C2H5IN6PbS (P21/c) by HSE06 hybrid DFT => calculated E_gap 3.87 eV
Sr2PdHfO6 (P21/c) by r2SCAN meta-GGA => calculated E_gap 1.70 eV
monoclinic ordered K0.5Na1.5ZnGe (Pm) by HSE06 hybrid DFT => calculated E_gap 0.18 eV
K6HF5 (C2/m) by HSE06 hybrid DFT => calculated E_gap 5.81 eV
hemimorphite (Zn4Si2O7(OH)2·H2O) by r2SCAN meta-GGA => calculated E_gap 3.84 eV
LaMgIn (P-62m) by r2SCAN meta-GGA => calculated E_gap 0.00 eV
PuI3 (Cmcm) by HSE06 hybrid DFT => calculated E_gap 1.99 eV
Ce(BH4)3 (Fm-3c) by HSE06 hybrid DFT => calculated E_gap 4.26 eV